DFT results

When Cu4Ge2SeTe5 (P1, no. 1) is calculated with AM05 (remark: doubtful: it includes the strain energy of another functional's geometry), the mixing enthalpy with respect to Cmc21 Cu2GeSe3 and Cmc21 Cu2GeTe3 is 4.183 meV/atom.